Simulation summary

PBEsol on r2SCAN geometries predicts that platinum impurity atoms dissolved in hexagonal Hf in P6$_{3}$/mmc, no. 194 (remark: the same calculation in r2SCAN missed its lab check on differences between solutes) has an equilibrium activation enthalpy of vacancy-assisted diffusion, with its most stable site as the zero of energy of 3.13 eV.